{"formula": "the second intermediate in the aqueous cleavage of the Si-N bond of Si(NH2)2-NH in the ring Si(NH2)2NH(SiH2NH)3 (a cluster model of silicon nitride) by H3PO4", "case": "3 further explicit waters, etchant at 1 mol/L, associative path; at this point: adduct", "xc": "ωB97M-V/SMD//B3LYP-D4", "Si–N(leaving group) Wiberg bond index": 0.54, "IAO charge on the central Si atom [e]": 1.72, "q_IAO(leaving N) [e]": -0.96, "Wiberg bond index (WBI) for the new Si-O bond": 0.55}
{"formula": "theta-Al2O3", "case": "complex formed by a Si dopant on an Al site and a Si dopant on an Al site, ground-state structure at each charge state q", "xc": "r²SCAN", "remark": "not checked against measurements", "lowest eigenvalue of the elastic dipole tensor in charge state 0 (positive for lattice expansion) [eV]": -12.8, "intermediate principal elastic dipole component, charge 0 (sign convention: positive = expansive) [eV]": -0.3, "elastic dipole tensor, max. principal value (q = 0, > 0 for expansion) [eV]": 4.6}
{"formula": "amorphous Ga-Zn-O with Ga:Zn = 1:5", "case": "O atom (bonded to 1 Ga and 2 Zn; to 1 Ga and 3 Zn without the defect; 3.16 Å from the defect) at an O vacancy (charge +2; the missing O was bonded to 1 Ga and 3 Zn; nearest metals Zn at 2.3 Å, Zn at 2.4 Å, Zn at 2.5 Å, Ga at 3.1 Å and Zn at 3.4 Å)", "xc": "r²SCAN", "remark": "not checked against measurements; a learned potential made the glass; includes a lasting rearrangement of the glass; without the cell's charged background, about 0.2 eV higher per unit of positive charge; with the core hole its sign may differ", "initial-state contribution to the O 1s binding energy shift from the average over O atoms in the defect-free film [eV]": -0.44, "O 1s binding energy shift in the initial-state approximation, relative to the same atom without the defect [eV]": -0.78}
{"formula": "amorphous InGaZnO4 with 6.9 OH per nm²", "case": "band of the Si-H stretch of SiH2 bonded to N and O (the lower in wavenumber of 2 such; one mode per cell) at the reacting site before the step O-SiH2(NHtBu)* + H2O → O-SiH2(OH)* + tBuNH2 (earlier: SiH2(NHtBu)2 binds at O-H and loses NHtBu as tBuNH2), 1.2 nm² cell", "xc": "GGA-PBEsol", "remark": "not checked against measurements; one small patch, and a learned potential made the glass", "integrated IR absorption intensity per cell, polarised along the surface normal [km/mol]": 23}